* Ca3MoO6 (R-3): r2SCAN+rVV10 CB to CB+1 separation ΔE at the CBM k-point 0.19 eV, smallest energy separation to the next band among states near the valence band maximum 0.01 eV, m_h* along the lightest direction 4.66 m_0, effective hole mass m_h* along the direction of largest mass 6.52 m_0, abs(E_v↑ − E_v↓) 0.00 eV, energy separation between the highest and second-highest valence bands at the VBM k-point 0.15 eV
* RbCuZrTe3 (P21/m): r2SCAN+rVV10 CB to CB+1 separation ΔE at the CBM k-point 0.33 eV, smallest energy separation to the next band among states near the valence band maximum 0.10 eV, m_h* along the lightest direction 0.19 m_0, effective hole mass m_h* along the direction of largest mass 9.08 m_0, abs(E_v↑ − E_v↓) 0.00 eV, energy separation between the highest and second-highest valence bands at the VBM k-point 0.23 eV
* ScGaO3 (P63cm): r2SCAN+rVV10 CB to CB+1 separation ΔE at the CBM k-point 1.13 eV, smallest energy separation to the next band among states near the valence band maximum 0.00 eV, m_h* along the lightest direction 1.64 m_0, effective hole mass m_h* along the direction of largest mass 4.21 m_0, abs(E_v↑ − E_v↓) 0.00 eV, energy separation between the highest and second-highest valence bands at the VBM k-point 0.09 eV
* ilmenite-type ZnSnO3 (R-3): r2SCAN CB to CB+1 separation ΔE at the CBM k-point 4.03 eV, smallest energy separation to the next band among states near the valence band maximum 0.00 eV, m_h* along the lightest direction 2.26 m_0, effective hole mass m_h* along the direction of largest mass 4.65 m_0, abs(E_v↑ − E_v↓) 0.00 eV, energy separation between the highest and second-highest valence bands at the VBM k-point 0.35 eV
* Dy3NTe3 (P21/c): r2SCAN+rVV10 CB to CB+1 separation ΔE at the CBM k-point 0.31 eV, smallest energy separation to the next band among states near the valence band maximum 0.21 eV, m_h* along the lightest direction 0.23 m_0, effective hole mass m_h* along the direction of largest mass 1.07 m_0, abs(E_v↑ − E_v↓) 0.00 eV, energy separation between the highest and second-highest valence bands at the VBM k-point 0.27 eV
* Al2SnSe (I-42d): r2SCAN CB to CB+1 separation ΔE at the CBM k-point 0.20 eV, smallest energy separation to the next band among states near the valence band maximum 0.00 eV, m_h* along the lightest direction 1.05 m_0, effective hole mass m_h* along the direction of largest mass 1.14 m_0, abs(E_v↑ − E_v↓) 0.00 eV, energy separation between the highest and second-highest valence bands at the VBM k-point 0.23 eV
* CdAsO2Cl (P21/m): r2SCAN+rVV10 CB to CB+1 separation ΔE at the CBM k-point 1.42 eV, smallest energy separation to the next band among states near the valence band maximum 1.03 eV, m_h* along the lightest direction 1.52 m_0, effective hole mass m_h* along the direction of largest mass 2.89 m_0, abs(E_v↑ − E_v↓) 0.00 eV, energy separation between the highest and second-highest valence bands at the VBM k-point 1.40 eV
* ordered Mg0.5Zn0.5O (P3m1): a calculation of effective masses (r2SCAN on HSE06's structure, without spin-orbit coupling) (remark: or more) CB to CB+1 separation ΔE at the CBM k-point 5.00 eV, minimum CB to CB+1 separation ΔE_min around the CBM 5.00 eV
* lithium metagermanate (Cmc21): r2SCAN CB to CB+1 separation ΔE at the CBM k-point 3.44 eV, smallest energy separation to the next band among states near the valence band maximum 0.00 eV, m_h* along the lightest direction 2.86 m_0, effective hole mass m_h* along the direction of largest mass 8.10 m_0, abs(E_v↑ − E_v↓) 0.00 eV, energy separation between the highest and second-highest valence bands at the VBM k-point 0.00 eV
* α-cesium fluorosulfinate: r2SCAN+rVV10 CB to CB+1 separation ΔE at the CBM k-point 0.23 eV, smallest energy separation to the next band among states near the valence band maximum 0.00 eV, m_h* along the lightest direction 6.64 m_0, effective hole mass m_h* along the direction of largest mass 10.18 m_0, abs(E_v↑ − E_v↓) 0.00 eV, energy separation between the highest and second-highest valence bands at the VBM k-point 0.34 eV